Calculated properties

Q: What does PBEsol+U give for IrBa3NaO6 (space group R-3c, No. 167)?
A: The highest polar longitudinal frequency is 579 cm-1.

Task: estimate the r2SCAN+rVV10 result for TeSe2 (space group P1, No. 1).
Answer: non-polar reference's energy above the crystal 68.2 meV/atom